Task: estimate the r²SCAN+rVV10 result for sodium scandium tin nitride (NaScSnN2) (space group P6_3mc).
Answer: bulk modulus 77 GPa

Q: What does r²SCAN give for TcN (space group Pm-3m)?
A: The total magnetic moment per atom is 0.00 μB/atom.